First-principles data

[PET-MAD-S 1.6 (machine-learned potential)] Ga2Al4P3Sb3 (P-4m2): modulus of rigidity (Hill average) = 35.88 GPa, Young's modulus (Voigt–Reuss–Hill average) = 90.34 GPa, elastic stiffness coefficient c11 = 116.7 GPa, elastic stiffness coefficient c12 = 24.31 GPa, elastic stiffness coefficient c13 = 45.62 GPa, elastic stiffness coefficient c33 = 97.61 GPa
[PET-OMAD-S (machine-learned potential)] ZnCuCsSe2 (Cmme): modulus of rigidity (Hill average) = 11.06 GPa, Young's modulus (Voigt–Reuss–Hill average) = 28.73 GPa, VRH Poisson's ratio = 0.299
[PET-OMAD-S (machine-learned potential)] MgAu8Al2 (C2/m): modulus of rigidity (Hill average) = 25.53 GPa, Young's modulus (Voigt–Reuss–Hill average) = 72.00 GPa, VRH Poisson's ratio = 0.410, isotropic aggregate VP = 3.325 km/s, transverse acoustic velocity vT in polycrystalline form = 1.299 km/s, Debye characteristic temperature from elastic data = 172.2 K
[MACE-MPA-0 (machine-learned potential)] In2Ni3 (P63/mmc): modulus of rigidity (Hill average) = 47.79 GPa, Young's modulus (Voigt–Reuss–Hill average) = 122.8 GPa, elastic stiffness coefficient c11 = 174.3 GPa, elastic stiffness coefficient c12 = 81.42 GPa, elastic stiffness coefficient c13 = 38.90 GPa, elastic stiffness coefficient c33 = 188.3 GPa
[N12] Sr2ZnPBi (P21/m): modulus of rigidity (Hill average) = 18.61 GPa, Young's modulus (Voigt–Reuss–Hill average) = 46.88 GPa, VRH Poisson's ratio = 0.260, isotropic aggregate VP = 3.293 km/s, transverse acoustic velocity vT in polycrystalline form = 1.876 km/s, Debye characteristic temperature from elastic data = 199.4 K
[MACE-MPA-0 (machine-learned potential)] La3NOS2 (C2/m): modulus of rigidity (Hill average) = 36.06 GPa, Young's modulus (Voigt–Reuss–Hill average) = 92.05 GPa, VRH Poisson's ratio = 0.276, isotropic aggregate VP = 4.724 km/s, transverse acoustic velocity vT in polycrystalline form = 2.626 km/s, Debye characteristic temperature from elastic data = 305.4 K
[PBEsol] Au3Na2KP2 (R-3m): modulus of rigidity (Hill average) = 14.55 GPa, Young's modulus (Voigt–Reuss–Hill average) = 38.51 GPa, elastic stiffness coefficient c11 = 52.50 GPa, elastic stiffness coefficient c12 = 26.62 GPa, elastic stiffness coefficient c13 = 24.88 GPa, elastic stiffness coefficient c33 = 71.03 GPa
[MACE-MPA-0 (machine-learned potential)] Ti4Zr2Co5Rh (I4/mmm): modulus of rigidity (Hill average) = 37.84 GPa, Young's modulus (Voigt–Reuss–Hill average) = 104.9 GPa, highest Γ-point phonon frequency of the simulation cell = 273.7 cm⁻¹, alloy formation enthalpy from the P4/mmm parent compounds Ti2ZrCo3 and Ti2ZrRh3 = 3.362 meV/atom, VRH Poisson's ratio = 0.386, isotropic aggregate VP = 5.250 km/s
[PET-OMat-S (machine-learned potential)] Ca2Mg2Ag5Au3In4 (Cm): modulus of rigidity (Hill average) = 12.80 GPa, Young's modulus (Voigt–Reuss–Hill average) = 35.55 GPa, highest Γ-point phonon frequency of the simulation cell = 247.0 cm⁻¹, VRH Poisson's ratio = 0.388, isotropic aggregate VP = 2.859 km/s, transverse acoustic velocity vT in polycrystalline form = 1.221 km/s
[PET-OMat-S (machine-learned potential)] Ni5As (C2/m): modulus of rigidity (Hill average) = 53.29 GPa, Young's modulus (Voigt–Reuss–Hill average) = 145.2 GPa, VRH Poisson's ratio = 0.363, isotropic aggregate VP = 5.248 km/s, transverse acoustic velocity vT in polycrystalline form = 2.435 km/s, Debye characteristic temperature from elastic data = 363.4 K
[PET-MAD-S 1.6 (machine-learned potential)] Sn4K2Se5S3 (P1): modulus of rigidity (Hill average) = 8.42 GPa, Young's modulus (Voigt–Reuss–Hill average) = 21.70 GPa, highest Γ-point phonon frequency of the simulation cell = 356.1 cm⁻¹, alloy formation enthalpy from the Cm parent compounds KSn2Se4 and KSn2S4 = 1.346 meV/atom, VRH Poisson's ratio = 0.289, isotropic aggregate VP = 2.707 km/s
[PET-OMat-S (machine-learned potential)] WZn2MgN4 (I-42m): modulus of rigidity (Hill average) = 59.92 GPa, Young's modulus (Voigt–Reuss–Hill average) = 156.1 GPa, elastic stiffness coefficient c11 = 191.6 GPa, elastic stiffness coefficient c12 = 102.7 GPa, elastic stiffness coefficient c13 = 106.0 GPa, elastic stiffness coefficient c33 = 172.9 GPa
[MACE-MPA-0 (machine-learned potential)] PtPd8Sn2 (Immm): modulus of rigidity (Hill average) = 41.90 GPa, Young's modulus (Voigt–Reuss–Hill average) = 114.7 GPa, VRH Poisson's ratio = 0.369, isotropic aggregate VP = 4.192 km/s, transverse acoustic velocity vT in polycrystalline form = 1.911 km/s, Debye characteristic temperature from elastic data = 249.9 K
[MACE-MPA-0 (machine-learned potential)] Ca3Bi3As2PSeS2 (P1): modulus of rigidity (Hill average) = 28.77 GPa, Young's modulus (Voigt–Reuss–Hill average) = 72.10 GPa, highest Γ-point phonon frequency of the simulation cell = 227.0 cm⁻¹, alloy formation enthalpy from the Cm parent compounds Ca3Bi3As2PS3 and Ca3Bi3As2PSe3 = -0.999 meV/atom, VRH Poisson's ratio = 0.253, isotropic aggregate VP = 3.942 km/s
[PET-OMat-S (machine-learned potential)] Al3Ni2Ta (P4/mmm): modulus of rigidity (Hill average) = 75.22 GPa, Young's modulus (Voigt–Reuss–Hill average) = 194.9 GPa, elastic stiffness coefficient c11 = 245.3 GPa, elastic stiffness coefficient c12 = 95.44 GPa, elastic stiffness coefficient c13 = 138.8 GPa, elastic stiffness coefficient c33 = 192.7 GPa
[PET-MAD-S 1.6 (machine-learned potential)] Hf4Ti8BiSb3 (Cm): modulus of rigidity (Hill average) = 37.24 GPa, Young's modulus (Voigt–Reuss–Hill average) = 99.92 GPa, highest Γ-point phonon frequency of the simulation cell = 275.6 cm⁻¹, alloy formation enthalpy from the Cmcm parent compounds HfTi2Sb and HfTi2Bi = 3.098 meV/atom, VRH Poisson's ratio = 0.342, isotropic aggregate VP = 4.201 km/s